a free-standing (001) film of 6 cation layers cut from polar orthorhombic (Pca21) Hf0.5Zr0.5O2 (polar axis c, Hf and Zr in alternate planes, 1×2 cell, with 2 × (OH⁻ added on the positive face and H⁺ added on the negative face), doped with 2 Ga for Hf and 1 O vacancy per 53 Å² cell, dopants in the outermost cation layer at the polarization's positive face) was studied in LDA on r²SCAN+rVV10 geometries (remark: not checked against measurements), where its solution energy (taking up β-Ga2O3 and giving off monoclinic HfO2) equals 0.177 eV per Ga.